{"compound": "Ir2Ga", "space_group": "C2/m", "method": "r2SCAN", "shear modulus [GPa]": 120, "Young's modulus [GPa]": 316, "Poisson ratio": 0.31, "density [g/cm³]": 17.7, "hydrostatic bulk modulus [GPa]": 279, "universal anisotropy index": 0.29}
{"compound": "GaInRh", "space_group": "Pnma", "method": "r2SCAN", "permittivity at 633 nm (ε1)": 4.5, "permittivity at 633 nm (ε2)": 18}
{"compound": "In5Pd6Zr", "space_group": "Immm", "method": "r2SCAN", "plasma frequency [eV]": 3.85, "rms Fermi velocity [×10⁵ m/s]": 5.29, "resistivity times mean free path [×10⁻¹⁶ Ω m²]": 18.9, "lowest plasma frequency [eV]": 2.69, "highest plasma frequency [eV]": 4.57, "resistivity times mean free path along best axis [×10⁻¹⁶ Ω m²]": 14.3}
{"compound": "Ag2SiTe3", "space_group": "P21/c", "method": "r2SCAN+rVV10", "volume [Å³/atom]": 28.7}